Calculated properties

PBEsol predicts that Pb4Cd3Te3Se4 (Cm) has a V/N of 28.1 Å3/atom.
r2SCAN+D4 predicts that the point defect Cl_{O} (1-fold site) in BaSrS2O8 (P-3m1) (1 in 24) has a M_tot per cell of 1 Bohr magnetons and a maximum local spin moment of 0.248 Bohr magnetons.
HSE06 gives a (100)-oriented YCuOSe surface (P4/nmm) (3.8 Å film) an electron affinity (EA) of 2.73 eV.
r2SCAN gives the point defect Ni_{Ti} in NiAs-type titanium(II) selenide (1 in 18) a substitution energy of 1.76 eV.